Q: What does r2SCAN on r2SCAN+rVV10 geometries give for HfS2 (P-3m1) with Ta on 11.1% of the Hf sites (1.7×10²¹ cm⁻³) (bulk layered crystal, periodic array of neutral dopants, at the undoped r2SCAN+rVV10 lattice, no spin-orbit coupling) (remark: not checked against measurements)?
A: The Ta-projected weight of the conduction-band edge is 31 % and the minority-spin CBM minus majority-spin CBM is 0.212 eV.